First-principles data

When rhombohedral TaRhHg2O6 (R-3) is calculated with r2SCAN, the formation energy is -1.41 eV/atom.
When cubic MnTa (Pm-3m) is calculated with r2SCAN, the compression modulus is 254 GPa.